Simulation summary

When YCrWO6 in P-31c, No. 163 is calculated with r2SCAN+U, the bulk-to-shear modulus ratio is 2.20, the longitudinal wave speed cL is 6.47 km s⁻¹, the transverse sound velocity is 3.44 km s⁻¹, the average speed of sound is 3.85 km s⁻¹, the ΘD is 498 K and the κL,min is 1.4 W m⁻¹ K⁻¹. We ran r2SCAN meta-GGA on Zr5CuGe3 in P63/mcm, No. 193 and found that its ⟨q_Bader⟩(Zr) is 1.23 e, its ⟨q_Bader⟩(Cu) is -1.02 e and its ⟨q_Bader⟩(Ge) is -1.71 e. We ran r2SCAN meta-GGA on CaRhTeO6 in P-31c and found that its bulk modulus B0 is 112 GPa. When Ho2Zn17 in R-3m is calculated with r2SCAN meta-GGA, the interband imaginary permittivity ε″ at 3 eV is 23 and the interband imaginary permittivity ε″ at 5 eV is 5.4. We ran r2SCAN meta-GGA on Nb2Fe3Co in R-3m, No. 166 and found that its net magnetization is 1.34 T and its DOS spin polarization at EF is 19 %. We ran r2SCAN meta-GGA on Li2ZrWN4 in Pmn21 and found that its ⟨q_Bader⟩(Li) is 0.89 e, its ⟨q_Bader⟩(Zr) is 2.35 e, its ⟨q_Bader⟩(W) is 2.48 e and its ⟨q_Bader⟩(N) is -1.65 e. We ran r2SCAN meta-GGA on ZrMn4Si2 in P42/mnm and found that its formation energy is -0.45 eV/atom. We ran r2SCAN meta-GGA on Sr2PdAg3 in Pmm2, No. 25 and found that its shortest Pd–Ag bond length is 2.69 Å, its minimum Ag–Ag interatomic distance is 2.72 Å, its shortest Sr–Pd bond length is 3.27 Å and its shortest Sr–Ag bond length is 3.29 Å. We ran r2SCAN+U shifted to the HSE06 gap on Na2NiPuO6 in P21/c, No. 14 and found that its n∞ is 2.82, its ε∞ is 7.97, its real refractive index (589 nm) is 3.02, its static electronic birefringence is 0.237, its birefringence (λ = 589 nm) is 0.336 and its energy at which direct absorption first reaches 1 per micrometre is 1.42 eV. When ZrCoPtIn in F-43m, No. 216 is calculated with r2SCAN meta-GGA, the magnitude of the Co spin magnetic moment with spin-orbit coupling is 1.80 Bohr magnetons. When Ba2AuBi in Fm-3m, No. 225 is calculated with r2SCAN+rVV10, the energy separation between the two highest valence bands is 0.71 eV. We ran r2SCAN+rVV10 on Cs8PI5 in I-4 and found that its principal EFG component Vzz at the P site is -0.122 ×10²¹ V/m² and its ηQ(P) is 0.00. We ran r2SCAN meta-GGA on La6NiRhIr2 in R3, No. 146 and found that its n(Rh 4d) per atom summed over filled states is 8.4, its Rh 4d-band center vs. EF (occupied states) is -2.62 eV, its n(Ir 5d) per atom summed over filled states is 8.0 and its Ir 5d-band center vs. EF (occupied states) is -2.79 eV. We ran r2SCAN meta-GGA on Mo4FeB3 in I4/mcm, No. 140 and found that its 11 component of the elastic stiffness tensor in Voigt notation is 487 GPa, its 12 component of the elastic stiffness tensor in Voigt notation is 153 GPa, its 13 component of the elastic stiffness tensor in Voigt notation is 235 GPa, its 33 component of the elastic stiffness tensor in Voigt notation is 463 GPa, its 44 component of the elastic stiffness tensor in Voigt notation is 198 GPa and its 66 component of the elastic stiffness tensor in Voigt notation is 166 GPa. We ran r2SCAN+U on Ni2O(SO4) in I41/amd, No. 141 and found that its ⟨q_Bader⟩(Ni) is 1.38 e, its ⟨q_Bader⟩(S) is 4.12 e and its ⟨q_Bader⟩(O) is -1.38 e. When Na2TlAgF6 in R3, No. 146 is calculated with HSE06 hybrid DFT, the calculated Eg is 2.70 eV. When BaRhIrGe2 in I-4m2, No. 119 is calculated with r2SCAN meta-GGA, the shortest Ir–Ge bond length is 2.44 Å, the shortest Rh–Ge bond length is 2.44 Å and the shortest Ba–Ge bond length is 3.46 Å. When Ba2InHfO6 in Fm-3m, No. 225 is calculated with r2SCAN meta-GGA, the density of states at the Fermi energy including spin-orbit interaction is 0.56 per eV per atom. We ran r2SCAN meta-GGA on VMoNi4 in C2/m, No. 12 and found that its N_3d(EF) of V in states/(eV·V atom) is 0.82, its N_4d(EF) of Mo in states/(eV·Mo atom) is 0.74 and its N_3d(EF) of Ni in states/(eV·Ni atom) is 0.55. We ran r2SCAN meta-GGA on K2Au in I4/mcm, No. 140 and found that its N_5d(EF) of Au in states/(eV·Au atom) is 0.011. When C8H5N4NaO4 in P-1, No. 2 is calculated with r2SCAN+rVV10 shifted to the HSE06 gap, the n∞ is 1.85, the ε∞ is 3.44, the real refractive index (589 nm) is 2.12, the static electronic birefringence is 0.644, the birefringence (λ = 589 nm) is 1.125 and the energy at which direct absorption first reaches 1 per micrometre is 2.45 eV. We ran r2SCAN meta-GGA on SrLaIn6 in P4/mmm, No. 123 and found that its principal EFG component Vzz at the Sr site is 0.19 ×10²¹ V/m², its ηQ(Sr) is 0.00, its magnitude of CQ(Sr) is 1.39 MHz, its Sr NQR frequency ν_NQR (highest line) is 0.231 MHz, its principal EFG component Vzz at the La site is -0.74 ×10²¹ V/m² and its ηQ(La) is 0.00. We ran r2SCAN+rVV10 shifted to the HSE06 gap on GdHBrF in R-3m, No. 166 and found that its ordinary refractive index at 589 nm is 1.97 and its refractive index n in the crystallographic c direction at λ = 589 nm is 1.88. When the 99Ru Mössbauer spectrum of V6W5Ru in Immm, No. 71 is calculated with r2SCAN meta-GGA, the ruthenium isomer shift referenced to metallic ruthenium is 0.12 mm/s and the Ru Mössbauer quadrupole coupling constant e²qQ is 0.03 mm/s. When Ca2Ir2Ga3Sn in Cm, No. 8 is calculated with r2SCAN meta-GGA, the interband imaginary permittivity ε″ at 3 eV is 9.9 and the interband imaginary permittivity ε″ at 5 eV is 6.2. When Cs2Sc2PaTe6 in C2/m, No. 12 is calculated with HSE06 hybrid DFT, the calculated direct band gap is 2.03 eV. We ran r2SCAN meta-GGA on Y2RuAg in P4/mmm, No. 123 and found that its volume per atom is 21.8 Å3/atom. We ran r2SCAN+U on Na3CeY2O6 in C2/m, No. 12 and found that its principal EFG component Vzz at the Y site is 6.29 ×10²¹ V/m² and its ηQ(Y) is 0.03. We ran r2SCAN+rVV10 shifted to the HSE06 gap on CuC10N2H6Br6 in P-1, No. 2 and found that its n∞ is 1.89, its ε∞ is 3.58, its real refractive index (589 nm) is 1.96, its static electronic birefringence is 0.329, its birefringence (λ = 589 nm) is 0.337 and its constringence is 17. We ran r2SCAN meta-GGA on Co3SnTe5 in P2/m, No. 10 and found that its n(Co 3d) per atom summed over filled states is 8.0, its Co 3d-band center vs. EF (occupied states) is -1.93 eV, its n(Sn 5s) per atom summed over filled states is 1.7, its Sn 5s-band center vs. EF (occupied states) is -7.10 eV, its n(Sn 5p) per atom summed over filled states is 2.5 and its Sn 5p-band center vs. EF (occupied states) is -3.08 eV. When Rb2TcI4Cl2 in C2/m is calculated with HSE06 hybrid DFT, the calculated Eg is 1.93 eV. We ran r2SCAN meta-GGA on Ra4Ni3CoS8 in Amm2, No. 38 and found that its density of states at the Fermi level is 0.26 per eV per atom.